First-principles data

crystal & system & theory & remark & isotropic ¹¹⁵In hyperfine coupling [MHz] & principal ¹¹⁵In hyperfine value (smallest in size) [MHz] & principal ¹¹⁵In hyperfine value (middle in size) [MHz] & principal ¹¹⁵In hyperfine value (largest in size) [MHz] \\
\hline
amorphous In-Ga-Zn oxide (In:Ga:Zn = 1:4:1) & In atom (neighbours O at 2.06, 2.12, 2.16, 2.18 and 2.24 Å; nearest metal Zn at 2.92 Å; 4.49 Å from the defect) at interstitial H (charge 0; as a hydroxyl; nearest metals Ga at 2.1 Å, Ga at 2.4 Å, Zn at 2.4 Å, Ga at 2.6 Å and Ga at 3.3 Å) & HSE06 on r2SCAN geometries & not checked against measurements; a learned potential made the glass; it may ionize in a larger cell; this method's Ga and In couplings were 30 to 70% too small in two measured radicals; the isotropic part lacks core polarization; this form is never the stable one in HSE06 & 34.6 & 34.3 & 34.7 & 34.9 \\
amorphous multicomponent oxide with In, Ga and Zn cations in a mole ratio of 2:1:2 & In atom (neighbours O at 2.08, 2.11, 2.12 and 2.18 Å; H at 2.04 Å; nearest metal Zn at 2.97 Å; 2.04 Å from the defect) at interstitial H (charge 0; as H on metal; nearest metals Zn at 1.7 Å, In at 2.0 Å, Zn at 3.1 Å, In at 3.2 Å and Ga at 3.3 Å) & HSE06 on r2SCAN geometries & a learned potential made the glass; the structure isn't a minimum in HSE06; this method's Ga and In couplings were 30 to 70% too small in two measured radicals; the isotropic part lacks core polarization; this form is never the stable one in HSE06 & -226 & -186 & -241 & -249 \\